Relaxed structures from a DFT study of these cases:
- F on N's site with added H near the interface of Al2O3 on GaN(0001)
- F on N's site near the interface of Al2O3 on GaN(0001)

They can include metastable forms and reference structures, such as a clean host or a free molecule. Learned potentials proposed many of the starting structures, and made any amorphous part.

A periodic cell (Al52FGa75H4N74O79, charge -2), relaxed in HSE06:
285
Lattice="11.4785 0 0 -0.4415 11.47 0 -0.3313 -0.3754 23.6772" pbc="T T T"
N 2.526 4.001 0.047
N 7.851 5.491 0.035
N 0.797 10.081 0.037
N 8.732 2.45 0.113
N 10.946 4.778 0.101
N 6.957 8.551 0.146
N 6.532 0.162 0.228
N 0.33 1.678 0.177
N 4.744 6.263 0.164
N 1.678 7.058 0.245
N 3.902 9.358 0.174
N 10.034 7.828 0.298
N 9.143 10.886 0.261
Ga 5.152 1.476 0.664
Ga 2.154 2.191 0.675
Ga 7.347 3.734 0.672
Ga 4.305 4.464 0.734
Ga 2.543 10.618 0.739
Ga 8.293 0.721 0.845
Ga 10.472 3.003 0.754
Ga 1.219 5.232 0.776
Ga 9.569 5.996 0.79
Ga 6.549 6.747 0.769
Ga 3.475 7.568 0.811
Ga 0.335 8.35 0.828
Ga 5.66 9.818 0.826
Ga 10.957 11.325 0.784
Ga 8.676 9.083 0.879
N 2.105 2.186 2.644
N 5.178 1.434 2.653
N 10.49 2.956 2.699
N 7.385 3.724 2.666
N 4.303 4.485 2.693
N 1.217 5.248 2.719
N 9.596 6.009 2.737
N 6.518 6.781 2.727
N 3.428 7.553 2.742
N 2.535 10.606 2.702
N 10.945 11.357 2.725
N 8.278 0.678 2.769
N 0.345 8.319 2.757
N 8.712 9.081 2.8
N 5.638 9.841 2.761
Ga 3.424 0.923 3.332
Ga 0.345 1.683 3.339
Ga 5.629 3.21 3.329
Ga 2.546 3.96 3.333
Ga 6.496 0.173 3.368
Ga 8.713 2.475 3.361
Ga 10.922 4.737 3.361
Ga 7.827 5.493 3.363
Ga 4.75 6.267 3.362
Ga 1.664 7.031 3.381
Ga 10.051 7.793 3.389
Ga 6.949 8.557 3.414
Ga 3.859 9.338 3.382
Ga 0.789 10.096 3.403
Ga 9.171 10.871 3.397
N 6.503 0.164 5.312
N 3.417 0.914 5.283
N 0.335 1.671 5.287
N 8.715 2.456 5.308
N 5.631 3.219 5.283
N 2.544 3.952 5.274
N 10.901 4.727 5.296
N 7.825 5.511 5.31
N 4.739 6.285 5.311
N 1.649 7.015 5.314
N 10.059 7.794 5.333
N 3.854 9.325 5.327
N 0.778 10.078 5.342
N 9.176 10.86 5.337
N 6.961 8.571 5.352
Ga 5.173 1.443 5.942
Ga 4.301 4.497 5.933
Ga 1.201 5.216 5.917
Ga 8.281 0.664 5.953
Ga 2.092 2.18 5.951
Ga 10.491 2.939 5.954
Ga 7.391 3.731 5.961
Ga 9.592 6.016 5.967
Ga 6.505 6.783 5.978
Ga 3.394 7.539 5.993
Ga 0.347 8.284 6.013
Ga 8.745 9.07 5.993
Ga 5.62 9.847 5.97
Ga 2.54 10.608 5.978
Ga 10.943 11.364 5.987
N 1.164 5.14 7.818
N -0.08 -0.123 7.93
N 8.291 0.65 7.893
N 5.165 1.461 7.88
N 2.082 2.16 7.895
N 10.484 2.903 7.896
N 7.394 3.743 7.906
N 4.297 4.525 7.869
N 9.58 6.023 7.907
N 6.506 6.81 7.918
N 3.35 7.542 7.938
N 8.775 9.066 7.937
N 5.619 9.86 7.907
N 2.536 10.612 7.913
N 0.368 8.263 7.958
Ga 6.505 0.201 8.516
Ga 8.712 2.439 8.535
Ga 5.607 3.253 8.524
Ga 2.545 3.949 8.5
Ga 10.866 4.706 8.519
Ga 6.982 8.607 8.537
Ga 3.414 0.919 8.566
Ga 0.334 1.649 8.609
Ga 7.823 5.538 8.59
Ga 4.717 6.325 8.566
Ga 10.101 7.769 8.643
Ga 3.839 9.327 8.571
Ga 0.794 10.053 8.61
Ga 9.193 10.861 8.583
Ga 1.597 6.866 8.685
N 6.517 0.309 10.438
N 2.571 3.97 10.43
N 3.404 0.978 10.514
N 8.712 2.466 10.461
N 5.597 3.313 10.451
N 10.79 4.709 10.455
N 4.695 6.45 10.48
N 7.03 8.699 10.465
N 3.899 9.464 10.491
N 0.823 10.096 10.549
N 9.227 10.888 10.526
N 0.326 1.65 10.606
N 7.789 5.58 10.557
N 10.206 7.767 10.595
Ga 1.181 5.31 10.802
Ga 5.672 9.997 11.003
Ga 5.161 1.546 11.112
Ga 2.1 2.259 11.148
Ga 10.45 2.943 11.115
Ga 7.373 3.748 11.067
Ga 4.313 4.653 11.116
Ga 6.463 6.928 11.115
Ga 8.852 9.094 11.119
Ga 8.29 0.688 11.162
Ga 2.553 10.674 11.19
Ga 9.572 6.041 11.27
Ga -0.5 11.285 11.287
Ga 3.316 7.779 11.354
Ga 0.695 8.272 11.375
F 2.932 5.774 12.276
H 8.343 0.622 12.701
O 0.691 5.076 12.659
O 5.439 10.285 12.825
O 7.339 3.274 12.867
O 6.649 7.507 12.877
O 4.899 1.729 12.959
O 1.863 2.559 12.997
O 4.999 4.748 12.952
O 9.061 9.013 12.973
O 10.376 2.964 13.076
O 4.154 7.716 13.052
O -0.235 10.751 13.111
O 2.566 10.9 13.078
O 9.054 6.137 13.164
O 0.135 7.89 13.251
Al 5.633 3.231 13.743
Al 0.473 3.634 13.715
Al 8.203 7.674 13.713
Al 5.437 8.738 13.712
Al 4.003 6.082 13.754
Al 0.79 6.374 13.842
Al 8.741 2.908 13.896
Al 4.201 11.241 13.853
Al 10.584 9.256 14.073
Al 1.161 11.101 14.339
Al 2.78 2.409 14.521
O 2.372 6.161 14.603
O 8.689 1.356 14.796
O -0.26 5.28 14.878
Al 9.398 5.75 14.941
O 4.396 9.632 14.929
O 4.121 3.49 14.961
O 6.876 8.561 14.972
O 5.588 0.587 15.094
O 0.473 0.761 15.248
O 3.102 0.765 15.182
O 8.941 4.07 15.171
O 9.523 7.631 15.153
O 0.703 9.586 15.239
O 6.671 3.007 15.252
O 1.318 3.159 15.297
O 9.427 10.274 15.254
Al 10.189 0.528 15.397
O 4.708 6.461 15.418
Al 7.082 1.231 15.655
O 7.491 5.984 15.773
Al 7.944 9.637 15.996
Al 6.241 7.179 16.069
Al 7.456 4.25 16.303
Al 2.778 6.574 16.266
Al 4.549 0.932 16.525
Al 0.655 2.07 16.642
Al 0.036 5.266 16.649
Al 4.162 9.313 16.594
O 7.253 11.123 16.575
Al 4.341 4.025 16.655
O 0.951 6.768 16.73
O 2.772 8.288 16.72
O 10.359 1.604 16.807
Al 1.007 8.763 16.796
O 9.85 5.871 16.998
Al 9.548 7.638 17.058
O 6.208 1.511 17.283
O 3.84 2.427 17.29
O 5.354 8.127 17.338
O 8.037 8.464 17.272
O 5.911 4.519 17.386
O 3.167 5.211 17.386
O 10.798 8.824 17.441
O 0.2 3.734 17.522
O 4.035 10.84 17.492
O 8.529 3.863 17.774
Al 9.509 2.464 18.044
Al 7.149 0.36 18.102
O 1.553 1.439 18.114
O 1.56 9.773 18.433
Al 9.085 5.377 18.721
O 8.526 1.158 18.764
Al 3.31 2.333 18.968
Al 5.066 7.695 19.036
Al 1.59 -0.054 19.112
O 9.668 7.181 19.069
Al 10.34 9.363 19.061
Al 5.88 4.636 19.197
O -0.587 11.076 19.215
Al 2.905 5.352 19.308
O 5.954 10.749 19.262
Al 0.338 3.502 19.367
O 2.17 3.685 19.416
O 4.631 6.023 19.376
O 1.622 6.652 19.44
Al 4.124 10.652 19.374
O 10.577 2.235 19.458
O 10.695 4.953 19.536
O 3.754 8.82 19.453
O 8.77 10.145 19.473
O 3.403 0.595 19.59
Al 1.932 8.455 19.644
Al 9.911 0.52 19.691
O 4.828 3.259 19.695
O 7.53 5.187 19.715
Al 7.181 9.616 19.812
Al -0.227 6.688 19.864
O 6.495 8.058 19.933
O 0.093 8.528 20.102
O 1.583 -0.307 21.107
O 0.536 3.609 21.311
O 3.037 5.17 21.29
O 3.981 10.627 21.326
O 9.356 0.653 21.42
O 6.737 2.084 21.352
O 3.408 2.274 21.547
O 5.794 4.779 21.532
O 2.036 8.633 21.468
Al 5.241 2.936 21.55
O 8.954 3.851 21.587
Al 7.593 5.126 21.645
O 10.793 6.335 21.599
O 7.252 9.732 21.604
Al 3.15 0.448 21.659
O 8.018 6.913 21.735
O 4.83 7.64 21.745
Al 2.245 3.652 21.815
O 10.041 9.262 21.791
Al 0.476 9.583 21.764
Al 8.347 2.135 21.91
Al 10.606 4.52 21.88
Al 6.627 8.063 21.881
Al 4.469 5.899 21.982
Al 3.662 8.999 21.992
Al 8.764 10.473 22.108
Al 9.62 7.534 22.153
H -0.03 1.282 22.836
H 6.235 -0.249 22.887
H 1.344 6.714 22.905
N 3.086 0.501 23.639
N 5.256 2.858 23.644
